According to WC, Cd2SeS (Cmmm) (remark: doubtful: it includes the strain energy of another functional's geometry) has a mixing enthalpy with respect to P42/mnm CdS and P42/mnm CdSe of 2.681 meV atom⁻¹.
According to MACE-MPA-0 (machine-learned potential), Cd4Se3S (Amm2) has a mixing enthalpy with respect to P42/mnm CdS and P42/mnm CdSe of 4.783 meV atom⁻¹.